According to DFT-PBEsol, a lone In adatom at a step of Au(100) whose edge runs along a close-packed row (remark: the same calculation in r2SCAN+rVV10 missed its lab check on barriers) has a hopping barrier on the upper terrace of 0.470 eV, a hopping barrier along the step's foot of 0.321 eV, a barrier for descending the step by a hop, from its upper edge of 0.540 eV, a Ehrlich-Schwoebel barrier by a hop (descent saddle less terrace saddle) of 0.109 eV, a barrier for descending the step by exchange, from its upper edge of 0.520 eV and a Ehrlich-Schwoebel barrier by exchange (descent saddle less terrace saddle) of 0.090 eV. According to RPBE, a lone Ir adatom at a step of Pt(100) whose edge runs along a close-packed row (remark: the same calculation in r2SCAN+rVV10 missed its lab check on barriers; the adatom is metastable, as it's lower once it enters or rearranges the surface; functionals disagree on its spin) has a hopping barrier on the upper terrace of 1.239 eV, a hopping barrier along the step's foot of 0.880 eV, a barrier for descending the step by a hop, from its upper edge of 1.257 eV, a Ehrlich-Schwoebel barrier by a hop (descent saddle less terrace saddle) of -0.034 eV, a barrier for descending the step by exchange, from its upper edge of 0.469 eV and a Ehrlich-Schwoebel barrier by exchange (descent saddle less terrace saddle) of -0.822 eV. According to r2SCAN+rVV10, a single Ti adatom at a type-A step edge (square microfacet) of Ir(111) (remark: this method missed its lab check on barriers) has a hopping barrier on the upper terrace of 0.427 eV, a hopping barrier along the step's foot of 0.722 eV, a barrier for descending the step by a hop, from its upper edge of 0.766 eV, a Ehrlich-Schwoebel barrier by a hop (descent saddle less terrace saddle) of 0.525 eV, a barrier for descending the step by exchange, from its upper edge of 0.840 eV and a Ehrlich-Schwoebel barrier by exchange (descent saddle less terrace saddle) of 0.599 eV.